Relaxed structures from a DFT study of Si2H6 adsorbed on Si-terminated Mo3Si(110) precovered with 3.7 N(CH3)2 per nm²

They can include metastable forms and reference structures, such as a clean host or a free molecule. Learned potentials proposed many of the starting structures, and made any amorphous part.

A slab (C10H36Mo48N5Si26), relaxed in rev-vdW-DF2 with the first 32 atoms held:
125
Lattice="11.9807 0 0 -3.9936 11.2955 0 0 0 30" pbc="T T F"
Si 5.99 0 6
Si 9.984 1.412 6
Si 1.997 2.824 6
Si 5.99 4.236 6
Si -1.997 5.648 6
Si 1.997 7.06 6
Si 5.99 8.472 6
Si -1.997 9.884 6
Mo 0.499 0.706 6.865
Mo 3.494 0.706 6.865
Mo -0.499 3.53 6.865
Mo 8.486 3.53 6.865
Mo 4.493 6.354 6.865
Mo 7.488 6.354 6.865
Mo 0.499 9.178 6.865
Mo 3.494 9.178 6.865
Mo 7.987 0.706 7.729
Mo 5.99 2.118 7.729
Mo 3.994 3.53 7.729
Mo 1.997 4.942 7.729
Mo 0 6.354 7.729
Mo -1.997 7.766 7.729
Mo 7.987 9.178 7.729
Mo 5.99 10.589 7.729
Mo 1.498 2.118 8.594
Mo 10.483 2.118 8.594
Mo 6.489 4.942 8.594
Mo 9.485 4.942 8.594
Mo 2.496 7.766 8.594
Mo 5.491 7.766 8.594
Mo -1.498 10.589 8.594
Mo 1.498 10.589 8.594
Si 7.993 2.83 9.423
Si -0.004 4.234 9.442
Si 3.987 5.66 9.438
Si 7.991 7.06 9.427
Si 3.982 9.871 9.438
Si 3.98 1.408 9.458
Si 0.004 8.482 9.451
Si -3.981 11.288 9.456
Mo 9.428 0.621 10.285
Mo 6.546 0.764 10.318
Mo 5.445 3.462 10.318
Mo 2.528 3.607 10.337
Mo 1.412 6.285 10.317
Mo -1.408 6.427 10.316
Mo -2.533 9.103 10.344
Mo 6.514 9.248 10.341
Mo -0.001 2.106 11.126
Mo 9.992 3.534 11.138
Mo 7.981 4.957 11.122
Mo 5.989 6.357 11.139
Mo 1.987 9.18 11.136
Mo 1.995 0.705 11.216
Mo 4.003 7.775 11.166
Mo 0.004 10.598 11.168
Mo 7.559 2.235 11.983
Mo 3.593 5.032 12.015
Mo 8.382 7.65 12.002
Mo 4.462 2.081 12.062
Mo 4.418 10.491 12.105
Mo 7.495 10.615 12.094
Mo 0.417 4.805 12.158
Mo -0.418 7.895 12.168
Si 9.923 1.323 12.635
Si 6.027 0.087 12.746
Si -1.933 5.722 12.655
Si 1.935 6.973 12.667
Si 2.052 2.868 12.767
Si 6.003 4.203 12.814
Si -2.089 9.831 12.765
Si 5.983 8.512 12.878
N 3.189 10.867 14.119
N 1.165 3.732 14.16
N -1.242 8.956 14.163
H -0.48 2.403 14.266
H 2.575 8.845 14.292
H 0.385 10.291 14.331
H 8.274 5.107 14.412
H 4.89 6.334 14.424
N 6.473 4.034 14.525
H 7.641 1.606 14.556
H 2.867 4.925 14.605
H 9.035 7.742 14.567
N 5.995 8.104 14.611
C 0.126 3.028 14.931
C 3.005 9.643 14.91
H 4.795 2.839 14.971
C -0.259 9.683 14.977
C 7.615 0.624 15.053
C 1.993 4.489 15.114
C -2.073 8.168 15.087
H 7.182 9.769 15.096
C 7.661 4.578 15.154
C 5.222 7.034 15.204
H 3.981 9.315 15.281
H 8.628 0.404 15.432
H -0.535 3.764 15.421
C 5.572 3.426 15.488
H 1.406 5.317 15.548
H -1.483 7.333 15.502
H 0.357 8.959 15.532
H 8.277 3.771 15.601
C 6.579 8.993 15.595
H 0.585 2.386 15.706
H 4.322 7.405 15.736
H -0.765 10.351 15.702
H 2.348 9.834 15.777
H 6.914 0.675 15.907
H 2.347 3.828 15.925
H 5.825 6.481 15.945
H -2.432 8.805 15.915
H 7.41 5.286 15.967
H 5.069 4.19 16.116
H 6.128 2.755 16.167
H 5.808 9.504 16.21
H 7.23 8.435 16.295
H 2.504 1.199 17.672
H 4.713 0.385 18.244
Si 3.596 1.272 18.69
H 4.101 2.678 18.74
H -1.693 10.497 20.734
Si 2.802 0.606 20.791
H 1.683 1.495 21.225
H 3.893 0.683 21.807

A slab (C10H36Mo48N5Si26), relaxed in rev-vdW-DF2 with the first 32 atoms held:
125
Lattice="11.9807 0 0 -3.9936 11.2955 0 0 0 30" pbc="T T F"
Si 5.99 0 6
Si 9.984 1.412 6
Si 1.997 2.824 6
Si 5.99 4.236 6
Si -1.997 5.648 6
Si 1.997 7.06 6
Si 5.99 8.472 6
Si -1.997 9.884 6
Mo 0.499 0.706 6.865
Mo 3.494 0.706 6.865
Mo -0.499 3.53 6.865
Mo 8.486 3.53 6.865
Mo 4.493 6.354 6.865
Mo 7.488 6.354 6.865
Mo 0.499 9.178 6.865
Mo 3.494 9.178 6.865
Mo 7.987 0.706 7.729
Mo 5.99 2.118 7.729
Mo 3.994 3.53 7.729
Mo 1.997 4.942 7.729
Mo 0 6.354 7.729
Mo -1.997 7.766 7.729
Mo 7.987 9.178 7.729
Mo 5.99 10.589 7.729
Mo 1.498 2.118 8.594
Mo 10.483 2.118 8.594
Mo 6.489 4.942 8.594
Mo 9.485 4.942 8.594
Mo 2.496 7.766 8.594
Mo 5.491 7.766 8.594
Mo -1.498 10.589 8.594
Mo 1.498 10.589 8.594
Si 3.992 1.403 9.437
Si 7.987 2.825 9.439
Si -0.01 4.223 9.431
Si 7.983 7.063 9.422
Si 0.008 8.487 9.448
Si 3.983 9.875 9.444
Si 11.979 0.002 9.455
Si 3.989 5.653 9.455
Mo 9.416 0.642 10.308
Mo 6.562 0.768 10.338
Mo 5.445 3.451 10.319
Mo 2.533 3.593 10.333
Mo 1.423 6.276 10.309
Mo -1.42 6.446 10.297
Mo -2.54 9.103 10.326
Mo 6.507 9.248 10.342
Mo 9.993 3.548 11.143
Mo 7.992 4.966 11.104
Mo 5.979 6.358 11.147
Mo 1.988 9.173 11.137
Mo 1.992 0.709 11.155
Mo 0.008 2.122 11.156
Mo 3.993 7.76 11.174
Mo 0.008 10.6 11.152
Mo 4.431 2.02 12.015
Mo 8.385 7.674 11.997
Mo 7.579 2.28 12.078
Mo 0.443 4.865 12.092
Mo 3.526 4.955 12.076
Mo 4.429 10.46 12.111
Mo 7.492 10.625 12.082
Mo -0.422 7.902 12.155
Si -1.94 5.759 12.628
Si 9.936 1.349 12.666
Si 5.97 4.231 12.719
Si 1.929 6.953 12.675
Si -2.076 9.869 12.723
Si 6.067 0.08 12.758
Si 2.015 2.832 12.841
Si 5.99 8.492 12.88
N 3.228 10.731 14.11
N 6.773 3.495 14.197
H 8.55 4.638 14.221
H 2.29 8.833 14.218
N -1.259 9.083 14.168
H 0.773 0.682 14.325
H 0.335 10.462 14.307
H 5.028 6.223 14.413
N 1.905 2.436 14.567
H 9.048 7.833 14.587
N 6.023 8.064 14.61
H 7.956 1.344 14.666
H 5.054 2.347 14.695
C 2.935 9.479 14.825
C 7.874 4.135 14.921
H -0.371 4.184 14.923
H 3.872 8.946 15.026
C -0.298 9.855 14.965
C 7.812 0.35 15.101
C 1.101 1.367 15.12
H 3.02 4.122 15.134
C -2.117 8.355 15.112
H 7.037 9.831 15.134
C 5.83 2.954 15.189
C 5.394 6.901 15.199
H 4.804 11.266 15.417
H 8.448 3.372 15.476
H 0.196 1.758 15.629
C 2.48 3.277 15.589
C 6.535 8.976 15.613
H 0.327 9.171 15.556
H 5.338 3.78 15.735
H 7.503 4.878 15.652
H 1.739 6.853 15.719
H -1.524 7.604 15.654
H -0.826 10.53 15.665
H 6.108 6.352 15.843
H 4.53 7.174 15.84
H -2.554 9.056 15.847
H 2.428 9.691 15.783
H 1.678 0.785 15.865
H 6.356 2.329 15.924
H 7.162 0.415 15.993
H 3.178 2.711 16.236
H 9.976 5.469 16.185
H 1.699 3.684 16.261
Si -0.674 4.798 16.256
H 7.259 8.467 16.277
H 5.724 9.367 16.262
Si 0.993 6.329 16.903
H -0.769 3.725 17.297
H 0.388 7.484 17.641
H 1.972 5.673 17.824

A slab (C10H30Mo48N5Si24), relaxed in rev-vdW-DF2 with the first 32 atoms held:
117
Lattice="11.9807 0 0 -3.9936 11.2955 0 0 0 27.5" pbc="T T F"
Si 5.99 0 6
Si 9.984 1.412 6
Si 1.997 2.824 6
Si 5.99 4.236 6
Si -1.997 5.648 6
Si 1.997 7.06 6
Si 5.99 8.472 6
Si -1.997 9.884 6
Mo 0.499 0.706 6.865
Mo 3.494 0.706 6.865
Mo -0.499 3.53 6.865
Mo 8.486 3.53 6.865
Mo 4.493 6.354 6.865
Mo 7.488 6.354 6.865
Mo 0.499 9.178 6.865
Mo 3.494 9.178 6.865
Mo 7.987 0.706 7.729
Mo 5.99 2.118 7.729
Mo 3.994 3.53 7.729
Mo 1.997 4.942 7.729
Mo 0 6.354 7.729
Mo -1.997 7.766 7.729
Mo 7.987 9.178 7.729
Mo 5.99 10.589 7.729
Mo 1.498 2.118 8.594
Mo 10.483 2.118 8.594
Mo 6.489 4.942 8.594
Mo 9.485 4.942 8.594
Mo 2.496 7.766 8.594
Mo 5.491 7.766 8.594
Mo -1.498 10.589 8.594
Mo 1.498 10.589 8.594
Si 0.008 -0.001 9.45
Si 3.985 1.409 9.442
Si 7.995 2.833 9.439
Si -0.014 4.224 9.437
Si 7.982 7.044 9.434
Si 0.013 8.488 9.434
Si 3.995 9.873 9.442
Si 3.989 5.656 9.451
Mo 9.45 0.65 10.321
Mo 6.534 0.764 10.315
Mo 5.454 3.473 10.322
Mo 2.53 3.595 10.337
Mo 1.432 6.274 10.309
Mo -1.43 6.443 10.31
Mo -2.545 9.089 10.308
Mo 6.54 9.226 10.336
Mo 9.994 3.525 11.149
Mo 7.982 4.953 11.138
Mo 1.99 9.18 11.147
Mo 0.007 10.585 11.148
Mo 1.988 0.711 11.151
Mo 0 2.121 11.162
Mo 5.99 6.348 11.157
Mo 4.003 7.76 11.158
Mo 4.47 2.068 12.011
Mo 7.529 2.172 12.005
Mo 4.458 10.545 12.006
Mo 7.503 10.634 12.046
Mo 0.462 4.877 12.083
Mo 3.531 4.97 12.053
Mo 8.437 7.718 12.073
Mo -0.455 7.833 12.11
Si -1.958 5.717 12.657
Si 1.947 6.99 12.674
Si -2.047 9.828 12.678
Si 6.047 0.068 12.849
Si 9.943 1.396 12.84
Si 2.027 2.827 12.843
Si 5.969 4.202 12.836
Si 5.976 8.505 12.854
H 0.508 0.937 14.444
H 10.612 3.707 14.475
N 6.387 4.349 14.544
H 7.278 6.249 14.456
H 4.066 7.067 14.465
N 1.768 10.949 14.543
N 9.823 1.759 14.567
N 1.891 2.52 14.576
N 5.767 8.294 14.6
H 4.015 0.809 14.673
H 3.422 9.665 14.667
H 8.399 4.952 14.918
C 7.358 5.312 15.025
H 1.867 8.884 15.047
H 5.056 11.147 14.986
C 1.261 1.339 15.139
H 5.385 2.577 15.056
H 3.043 4.208 15.082
H 7.342 9.61 15.075
H -0.215 10.377 15.052
C 10.286 2.967 15.219
C 4.786 7.42 15.216
C 2.448 9.829 15.15
C 0.492 11.232 15.156
H 1.989 0.533 15.351
C 9.359 0.764 15.515
C 6.112 3.278 15.487
C 2.5 3.385 15.572
C 6.685 8.875 15.565
H 7.021 2.699 15.736
H 5.252 6.532 15.68
H 9.482 3.41 15.834
H -0.846 2.762 15.897
H 4.235 7.958 16.01
H 7.327 8.105 16.035
H 8.495 1.137 16.098
H 0.763 1.588 16.092
H 7.183 5.526 16.095
H 4.607 0.148 16.236
H 10.16 0.498 16.232
H 3.215 2.828 16.205
H 1.731 3.824 16.238
H 2.612 10.012 16.23
H 5.698 3.688 16.428
H 6.127 9.381 16.375
